cubic Li<sub>2</sub>NaPb (space group #225); revPBE; density of electronic states g(E) within roughly 0.2 eV on either side of the Fermi level 0.450 states/eV per atom; average Fermi velocity 6.264 10⁵ m/s
orthorhombic Ni<sub>3</sub>Ag<sub>3</sub>Sn<sub>2</sub> (space group #25), uniaxially strained by -0.8% along [001]; LDA; density of electronic states g(E) within roughly 0.2 eV on either side of the Fermi level 0.631 states/eV per atom
TaCrN2 (space group P-3m1), on the lattice of TaMoN2; PBE; density of electronic states g(E) within roughly 0.2 eV on either side of the Fermi level 0.619 states/eV per atom; average Fermi velocity 2.652 10⁵ m/s; spin polarization P close to the Fermi level 22.29 %; largest on-site spin moment 1.359 μB
cubic PdIn (space group #221); r2SCAN+SOC; density of electronic states g(E) within roughly 0.2 eV on either side of the Fermi level 0.317 states/eV per atom; average Fermi velocity 11.36 10⁵ m/s
PdAuBi8 (space group C222), -1.5% uniaxial strain along [010]; PBE; density of electronic states g(E) within roughly 0.2 eV on either side of the Fermi level 0.558 states/eV per atom
rhombohedral Bi<sub>3</sub>Sb<sub>2</sub>Te<sub>5</sub> (space group #166), uniaxially strained by +2% along [0001]; r2SCAN; density of electronic states g(E) within roughly 0.2 eV on either side of the Fermi level 0.563 states/eV per atom
MoPt2-type VPt<sub>2</sub> (space group #71); PBEsol; density of electronic states g(E) within roughly 0.2 eV on either side of the Fermi level 0.678 states/eV per atom; average Fermi velocity 4.689 10⁵ m/s
cubic Fe (space group #225); PBE (remark: doubtful); density of electronic states g(E) within roughly 0.2 eV on either side of the Fermi level 1.599 states/eV per atom; average Fermi velocity 3.763 10⁵ m/s
cubic LaAuCdCu (space group #216), under an applied pressure of 8 GPa; PBE; density of electronic states g(E) within roughly 0.2 eV on either side of the Fermi level 0.836 states/eV per atom; average Fermi velocity 4.688 10⁵ m/s
cubic K (space group #229); LDA; density of electronic states g(E) within roughly 0.2 eV on either side of the Fermi level 0.720 states/eV per atom; average Fermi velocity 8.152 10⁵ m/s
tetragonal GaYN<sub>2</sub> (space group #123); PBE (remark: doubtful); density of electronic states g(E) within roughly 0.2 eV on either side of the Fermi level 0.140 states/eV per atom
GaTaSi2 (space group R3m), at 8 GPa; PBE; density of electronic states g(E) within roughly 0.2 eV on either side of the Fermi level 0.533 states/eV per atom; average Fermi velocity 3.977 10⁵ m/s